Within PBEsol, SiC: 4H-SiC with 2 C and 1 O added, and 1 Si removed, structure 6d08db is found to have a relative energy (starting structure = 0) of -1.73 eV.